Computed values

| formula | space group | case | functional | remark | result | measured |
|---|---|---|---|---|---|---|
| CrF₆Na | Pnma | - | r²SCAN+U | - | mean vibrational wavenumber of the Na sublattice 174 cm-1; mean vibrational wavenumber of the Cr sublattice 402 cm-1; mean vibrational wavenumber of the F sublattice 308 cm-1 | - |
| Bi₄O₄Se₃ | Amm2 | - | r2SCAN | - | per cent change in a-axis length for a unit-cell volume change of 1 per cent 0.28; axial strain ε_b (%) at a volume strain of 1% 0.17; Δc/c (%) per 1% ΔV/V 0.55 | - |
| CrSBr | Pmmn | at 600 K | r²SCAN+rVV10 | - | κ_L along a 8.9 W/(m·K); lattice thermal conductivity along the b axis 4.7 W/(m·K); LTC along the c-axis 0.48 W/(m·K) | - |
| F₈In₂Mg₃ | C2/m | - | r²SCAN+rVV10 | - | heat capacity per unit mass at constant volume and 298 K 0.603 J g⁻¹ K⁻¹ | - |
| Sr2TiO3F2 | P4/nmm | - | r2SCAN | - | ε_inf 3.40; ionic contribution to the dielectric constant 14.5; RI 1.84; Δn 0.148; reflectivity below the band gap 0.088; electronic polarizability 11.9 Å³ per formula unit | - |
| AlCr₄CuTe₈ | F4̄3m | - | r²SCAN+rVV10 | - | mean vibrational wavenumber of the Cu sublattice 123 cm-1; mean vibrational wavenumber of the Al sublattice 275 cm-1; mean vibrational wavenumber of the Cr sublattice 208 cm-1; mean vibrational wavenumber of the Te sublattice 116 cm-1 | - |
| AgZnAsO4 | I-4 | - | r²SCAN+SOC | - | intrinsic carrier density at 900 K 2.3e+16 per cm³ | - |
| ScNi4Sn | F-43m | - | r2SCAN | - | superconducting energy gap 0.028 meV; London penetration depth λ_L 78 nm; coherence length in the superconducting state 1500 nm; renormalized Sommerfeld coefficient γ_0(1 + λ_ep) 12 mJ/(K² mol of formula units); DOS at E_F summed over both spin channels 0.60 per eV per atom; Drude plasma frequency 3.0 eV | - |
| ordered In₀.₅Ga₀.₅As₀.₅P₀.₅ | R3m | electrons in the conduction band | HSE06+SOC | - | S (300 K, doping 1e+18 cm⁻³) -189 uV/K; S (300 K, doping 1e+19 cm⁻³) -64 uV/K; S (300 K, doping 1e+20 cm⁻³) -30 uV/K | - |
| zinc-blende MnTe | - | - | r²SCAN+rVV10 and PBEsol+U | - | low-frequency dielectric constant 8.7 | MnTe (hexagonal, P63/mmc): static permittivity = 19.3 (single crystal, 300 K, unpolarised light, Kramers-Kronig of IR reflectance) |
| CuNa₂P | Cmcm | - | HSE06+SOC | - | intrinsic carrier density at 900 K 1.8e+16 per cm³ | - |
| Ca₃O₇Sn₂ | Cmc2₁ | - | r2SCAN | - | dω/dP of the highest-frequency phonon 6.7 cm-1/GPa; Grüneisen constant of the highest-frequency vibration 1.37; lowest mode gamma of vibrations at 50 cm-1 or higher 0.5; bulk modulus of elasticity 147 GPa | - |
| B2 GaIr | - | - | PBEsol+SOC | - | energy below which phonons contribute half of the electrical resistivity at 77 K 9.0 meV | - |
| AsCdPSn | Cc | - | r²SCAN+SOC | The undoped crystal's own electrons and holes change the coefficient by 10 μV/K or more up to 10¹⁸ per cm³ at 600 K and up to 10¹⁹ at 900 K, and the second set's often at heavier doping and lower temperature too. Those values, of which some even have their sign reversed, hang on the gap, and on giving electrons and holes the same relaxation time. r2SCAN usually makes a gap too narrow. HSE06 gives these bands a gap of 0.74 eV | intrinsic Seebeck coefficient along the direction of highest electrical conductivity at 300 K -418 uV/K; intrinsic Seebeck coefficient along the direction of highest electrical conductivity at 600 K -233 uV/K; intrinsic Seebeck coefficient along the direction of highest electrical conductivity at 900 K -149 uV/K; intrinsic S at T = 300 K along the principal axis with the second-largest σ -530 uV/K; intrinsic S at T = 600 K along the principal axis with the second-largest σ -254 uV/K; intrinsic S at T = 900 K along the principal axis with the second-largest σ -161 uV/K | - |
| GaMoO₆Sc | P4₂nm | - | r2SCAN | signs depend on the cell's orientation | ionic contribution to the Pockels coefficient r33 8.08 pm/V; ionic contribution to the Pockels coefficient r13 1.11 pm/V; ionic contribution to the Pockels coefficient r51 -0.64 pm/V | - |
| As₂CuO₇Sc | C2 | - | r2SCAN | - | max. EO coefficient r_ij 11.8 pm/V; largest EO figure of merit n³r 110 pm/V; highest n³r normalized by the relative permittivity in the field direction 9.26 pm/V | - |
| La2BiO2 | I4/mmm | - | r2SCAN | - | volume 23.7 Å^3/atom | - |
| Hg4Se3S | Pmn21 | - | r²SCAN+SOC | The undoped crystal's own electrons and holes change the coefficient by 10 μV/K or more up to 10¹⁹ per cm³ at 300 K, up to 10²⁰ at 600 K and up to 10²⁰ at 900 K, and the second set's often at heavier doping and lower temperature too. Those values, of which some even have their sign reversed, hang on the gap, and on giving electrons and holes the same relaxation time. r2SCAN usually makes a gap too narrow. HSE06 gives these bands a gap of 0.01 eV | thermopower S (undoped, c direction, 300 K) -91 uV/K; thermopower S (undoped, c direction, 600 K) -78 uV/K; thermopower S (undoped, c direction, 900 K) -69 uV/K | - |
| FO₃ScTe | Pnna | at 300 K | r2SCAN | - | cutoff frequency for 50% of the phonon heat transport 67 cm-1; cutoff frequency for 90% of the phonon heat transport 331 cm-1 | - |
| InF | P4/nmm | - | r²SCAN+SOC | The undoped crystal's own electrons and holes change the coefficient by 10 μV/K or more up to 10²¹ per cm³ at 300 K, up to 10²¹ at 600 K and up to 10²¹ at 900 K, and the second set's often at heavier doping and lower temperature too. Those values, of which some even have their sign reversed, hang on the overlap, and on giving electrons and holes the same relaxation time. r2SCAN can close a real gap. HSE06 gives these bands no gap | ratio of electrical conductivity to relaxation time at 300 K without doping 110 ×10¹⁸ per Ω m s; ratio of electrical conductivity to relaxation time at 600 K without doping 110 ×10¹⁸ per Ω m s; ratio of electrical conductivity to relaxation time at 900 K without doping 110 ×10¹⁸ per Ω m s | - |
| MoO₂ | Fm3̄m | at 300 K | r²SCAN+U | - | percentage ratio of third-order to harmonic forces under classical thermal sampling 11; four-phonon percentage of the total scattering rate of heat-carrying phonons 2; 100 × κ_C/(κ_P + κ_C) 1 | - |
| ordered Mg₀.₂₅Zn₀.₇₅Se | P4̄3m | - | r2SCAN | - | main Raman peak position 78 cm-1; % of total integrated Raman intensity in the dominant peak 73; absolute Raman scattering efficiency of the strongest line 53 ×10⁻⁹ per cm per sr; total Raman scattering efficiency 72 ×10⁻⁹ per cm per sr; average ion-clamped dielectric constant 5.78 | - |
| CdGaPS | R3m | - | r2SCAN | - | mean LO phonon frequency ω_LO 40 meV | - |
| kurgantaite SrCaB₅O₉Cl·H₂O | - | - | r2SCAN | without LO-TO splitting | top zone-centre optical mode 3492 cm-1 | - |